Simulation summary

Al3Ru2 (I4/mmm, #139), at 7.5 GPa
functional: PBEsol
near-Fermi-level density of states (DOS, window half-width ≈ 0.2 eV): 0.254 states/eV per atom

Cr (P63/mmc, #194)
functional: r²SCAN
near-Fermi-level density of states (DOS, window half-width ≈ 0.2 eV): 1.346 states/eV per atom
⟨vF⟩: 2.836 10⁵ m/s

inverse perovskite InSc3N
functional: r2SCAN+SOC
near-Fermi-level density of states (DOS, window half-width ≈ 0.2 eV): 0.474 states/eV per atom

SrP (Fm-3m, #225)
functional: r²SCAN
near-Fermi-level density of states (DOS, window half-width ≈ 0.2 eV): 1.572 states/eV per atom
⟨vF⟩: 3.149 10⁵ m/s
total energy with respect to the C2/m structure: 253.7 meV per atom

SnGe8C (R3m, #160)
functional: r2SCAN+rVV10
remark: doubtful: the k-mesh, or the interpolation on it, may be too coarse
near-Fermi-level density of states (DOS, window half-width ≈ 0.2 eV): 0.078 states/eV per atom

Au4Ti (I4/m, #87)
functional: r²SCAN
remark: doubtful: the average over energy may be far from the value at the Fermi level itself, and can even change the other way
near-Fermi-level density of states (DOS, window half-width ≈ 0.2 eV): 0.651 states/eV per atom

RhZr3 (Pm-3n, #223)
functional: r²SCAN
near-Fermi-level density of states (DOS, window half-width ≈ 0.2 eV): 1.261 states/eV per atom
c11: 152.8 GPa
c12: 115.0 GPa
c44: -39.57 GPa

Al3Ni2Ru (P-3m1, #164)
functional: PBEsol
near-Fermi-level density of states (DOS, window half-width ≈ 0.2 eV): 0.510 states/eV per atom

HfFeCo4 (F-43m)
functional: r²SCAN
near-Fermi-level density of states (DOS, window half-width ≈ 0.2 eV): 0.753 states/eV per atom
spin polarization P close to the Fermi level: -44.19 %
largest local magnetic moment (spin contribution): 3.094 μ_B

ZnAuY4 (P4/mmm, #123), +2.4% biaxial strain in the (001) plane, other dimensions held
functional: AM05
near-Fermi-level density of states (DOS, window half-width ≈ 0.2 eV): 1.396 states/eV per atom

NiPtIr2 (P4/mmm, #123)
functional: HSE06
near-Fermi-level density of states (DOS, window half-width ≈ 0.2 eV): 0.899 states/eV per atom
⟨vF⟩: 4.756 10⁵ m/s

CdHf (P4/nmm, #129), on the lattice of HfAg
functional: PBEsol
near-Fermi-level density of states (DOS, window half-width ≈ 0.2 eV): 0.700 states/eV per atom
⟨vF⟩: 3.972 10⁵ m/s
c11: 130.2 GPa
c12: 173.8 GPa
c13: 173.2 GPa
c33: 114.8 GPa

GaAgTe2 (I4/mcm, #140)
functional: r²SCAN
near-Fermi-level density of states (DOS, window half-width ≈ 0.2 eV): 0.123 states/eV per atom

MoSe2 (R-3m, #166)
functional: vdW-DF2
near-Fermi-level density of states (DOS, window half-width ≈ 0.2 eV): 0.389 states/eV per atom

Al2Mg6Sr (P4/mmm, #123), +1.5% biaxial strain in the (001) plane
functional: TM
remark: doubtful
near-Fermi-level density of states (DOS, window half-width ≈ 0.2 eV): 0.372 states/eV per atom
ΔE vs. the undeformed cell: 1.939 meV per atom

Mg3Ti5 (Cmmm, #65)
functional: PBEsol
near-Fermi-level density of states (DOS, window half-width ≈ 0.2 eV): 1.486 states/eV per atom
Voigt–Reuss–Hill shear modulus: 34.43 GPa
Hill Young's modulus EH: 90.58 GPa
VRH Poisson's ratio: 0.315
longitudinal acoustic velocity (polycrystalline average): 5.948 km/s
aggregate shear-wave velocity VS: 3.089 km/s

CoMn4Hf5 (P4/mmm, #123), on the lattice of Ti5Mn4Co
functional: r²SCAN
near-Fermi-level density of states (DOS, window half-width ≈ 0.2 eV): 0.845 states/eV per atom

A15 Nb3Si, -2.25% biaxial strain in the (001) plane, other dimensions held
functional: r²SCAN
near-Fermi-level density of states (DOS, window half-width ≈ 0.2 eV): 1.128 states/eV per atom
ΔE vs. the undeformed cell: 24.70 meV per atom
mean in-plane stress σ∥ (positive = tensile): -11.10 GPa

CsMg2Cu2As3 (Pmmm)
functional: r²SCAN
near-Fermi-level density of states (DOS, window half-width ≈ 0.2 eV): 0.464 states/eV per atom

Zr4RhCo3 (P4/mmm)
functional: TASK
near-Fermi-level density of states (DOS, window half-width ≈ 0.2 eV): 0.959 states/eV per atom

TiCu2Al (Fm-3m)
functional: HSE03
near-Fermi-level density of states (DOS, window half-width ≈ 0.2 eV): 0.342 states/eV per atom
⟨vF⟩: 6.323 10⁵ m/s

Li2Au2La (I4/mmm, #139)
functional: AM05
near-Fermi-level density of states (DOS, window half-width ≈ 0.2 eV): 0.467 states/eV per atom

Pd3Ag5 (P2/m, #10), on the lattice of Ag5Cu3
functional: PBEsol
near-Fermi-level density of states (DOS, window half-width ≈ 0.2 eV): 0.375 states/eV per atom

RuCu3Al5 (I-4m2), +2.4% uniaxial strain along [100]
functional: LDA
near-Fermi-level density of states (DOS, window half-width ≈ 0.2 eV): 0.481 states/eV per atom